First-principles data

## a-InGaO (In:Ga = 2:1), In atom (with a share of the trapped electrons; neighbours O at 2.19, 2.19, 2.20 and 2.23 Å; nearest metal In at 2.77 Å; 4.04 Å from the defect) at interstitial H (charge -1; as a hydroxyl; nearest metals Ga at 2.4 Å, In at 2.7 Å, In at 2.8 Å, Ga at 2.8 Å and In at 3.0 Å)
LAK on r2SCAN geometries results
remark: such values missed their lab check, which had only other elements; a learned potential made the glass; it may ionize in a larger cell; metals trap two of the electrons, and in HSE06 such forms are almost never as stable as charge +1
quadrupole coupling C_Q of ¹¹⁵In: 189 MHz
field-gradient asymmetry η: 0.77

## amorphous In-Ga-Zn oxide (In:Ga:Zn = 3:2:1), In atom (bonded to 5 O; 3.19 Å from the defect) at interstitial H (charge -1; as a hydroxyl; nearest metals Ga at 2.3 Å, Zn at 2.6 Å, In at 2.7 Å, Ga at 2.7 Å and Ga at 3.0 Å)
r2SCAN meta-GGA results
remark: such values missed their lab check, which had only other elements; a learned potential made the glass; it may ionize in a larger cell; metals trap two of the electrons, and in HSE06 such forms are almost never as stable as charge +1
quadrupole coupling C_Q of ¹¹⁵In: -131 MHz
field-gradient asymmetry η: 0.76

## a-InZnO (In:Zn = 1:2), In atom (bonded to 6 O; 3.44 Å from the defect) at an O vacancy (charge +2; the missing O was bonded to 2 In and 2 Zn; nearest metals Zn at 1.7 Å, In at 2.2 Å, In at 2.3 Å, Zn at 2.9 Å and Zn at 3.2 Å)
LAK on r2SCAN geometries results
remark: such values missed their lab check, which had only other elements; a learned potential made the glass
quadrupole coupling C_Q of ¹¹⁵In: -152 MHz

## a-InGaO (In:Ga = 3:1), In atom (bonded to 6 O at 2.08 to 2.35 Å), defect-free, melt-quenched sample 5
HSE06 on r2SCAN geometries results
remark: such values missed their lab check, which had only other elements; a learned potential made the glass
quadrupole coupling C_Q of ¹¹⁵In: -178 MHz